Calculated properties

PBEsol run on BiSbTe3, Si(Sb) in a sheet, under +0.8% of biaxial strain in its plane, 14.3% Si (remark: doubtful) finished: net spin magnetization integrated over the cell = 0.970 μ_B
PBE run on Ce2SnSiO8 [No. 119], neutral Cu(i), 36-atom cell finished: net spin magnetization integrated over the cell = 1 μ_B, largest single-site spin moment (m_max) = 0.281 μ_B
WC run on K2NiF4-type K2MnF4, neutral V(F) (6-fold site), 28-atom cell finished: net spin magnetization integrated over the cell = 1 μ_B, largest single-site spin moment (m_max) = 4.778 μ_B
LDA run on BaSi6N8O [No. 8], vanadium atom occupying a silicon lattice site (next to 3 N and 1 O), 1 in 12 finished: net spin magnetization integrated over the cell = 1 μ_B, largest single-site spin moment (m_max) = 0.868 μ_B